First-principles data

[r²SCAN+rVV10//rev-vdW-DF2] loss of one N atom from adsorbed NH2N to the Mo(110) surface, leaving NH2* and N* (remark: the same calculation in rev-vdW-DF2 missed its lab check): Ea from the adsorbed reactant = 0.61 eV
[RPBE//rev-vdW-DF2] dissociation of BOC(CF3)(CHC(CF3)(O))* into hfac* and B* on Ru(0001), hfac: hexafluoroacetylacetonate (remark: the barrier may be too low, as DFT didn't follow the whole path): Ea from the adsorbed reactant = 1.25 eV